Computed values

* Mg₄CuPdGe₂ in No. 187: DFT-HSE06 N(E) within ~0.2 eV of E_F 0.261 states/eV per atom
* InTaO4 in Cmcm, -0.8% biaxial strain in the (001) plane: M06-SX computed minimum vertical band gap 5.490 eV
* MoTaS₂Se₂ in No. 187, (0001) in-plane biaxial strain of +1.6%: r²SCAN+D3(BJ) N(E) within ~0.2 eV of E_F 0.457 states/eV per atom
* Ca₂MgAuN in No. 123, with the lattice vectors of Ca₂MgZnN: DFT-HSE06 computed E_g 0.00 eV
* CaMnF₆ in No. 149: DFT-r2SCAN net magnetic moment μ 0.38 Bohr magnetons per atom
* SnPbGe₂ in No. 26: DFT-PBEsol volume 29.8 A^3/atom
* PbMg₅Se₆ in No. 12: MACE-MPA-0 (machine-learned potential) volume 22.5 A^3/atom
* Ge2TeSe6 in C2/m, +1.6% biaxial strain in the (010) plane, other dimensions held: OFR2 N(E) within ~0.2 eV of E_F 0.147 states/eV per atom
* β-krypton difluoride in No. 136, at 4 GPa: HSE06+D3 effective mass of electrons 0.93 m_e
* Ni₂CoGaO₆ in No. 146, (0001) in-plane biaxial strain of +3%: MACE-MPA-0 (machine-learned potential) volume 9.9 A^3/atom
* Ni₃Cu₇ in No. 12: vdW-DF2 (remark: doubtful: it includes the strain energy of another functional's geometry) ΔE_f 0.10 eV/atom
* CdZnTe₂ in No. 160, (0001) in-plane biaxial strain of -1%: optB88-vdW volume 32.6 A^3/atom
* Mo₃VS₈ in No. 25: r²SCAN+rVV10 compression modulus 58 GPa
* PtTe in P63/mmc: DFT-PBEsol N(E) within ~0.2 eV of E_F 0.542 states/eV per atom, Fermi-surface average of v_F 6.787 10⁵ m/s
* Sc₂IrNi₂Pt in No. 15: HISS computed E_g 0.00 eV
* Cs2CeBr6 in P-3m1, on the lattice of Cs2CeCl6: DFT-PBEsol elastic tensor component C33 47.64 GPa, elastic tensor component C44 10.73 GPa, ν_VRH 0.318, polycrystalline longitudinal sound velocity 2.959 km s⁻¹, transverse elastic wave velocity in the polycrystal 1.528 km s⁻¹, Debye temperature (elastic) 160.8 K
* AgNaIn₂Te₄ in No. 121: DFT-r2SCAN effective mass of electrons 0.11 m_e
* SrW₂Se₆ in No. 12: DFT-HSE06 computed E_g 0.99 eV
* Ti₂Ir₃Ru₃ in No. 164: vdW-DF-C09 (remark: doubtful: it includes the strain energy of another functional's geometry) ΔE_f -0.46 eV/atom
* SrMgAg2Au3 in C2: DFT-PBEsol compression modulus 89 GPa
* NiAg₂Cu₃Sn₆ in No. 156: rSCAN (remark: doubtful: it includes the strain energy of another functional's geometry) ΔE_f 0.01 eV/atom
* ZrAuSn in P63/mmc: PET-OMAD-S (machine-learned potential) G_H 42.15 GPa, E_VRH 113.1 GPa, relative energy vs. the Pnma polymorph 20.86 meV/atom, ν_VRH 0.342, polycrystalline longitudinal sound velocity 3.934 km s⁻¹, transverse elastic wave velocity in the polycrystal 1.928 km s⁻¹
* NbW₂S₃Se₃ in No. 156: r²SCAN+D3(BJ) volume 19.6 A^3/atom
* CmS₂ in No. 11, uniaxial [001] strain of -0.8%: DFT-PBEsol net magnetic moment μ 0.00 Bohr magnetons per atom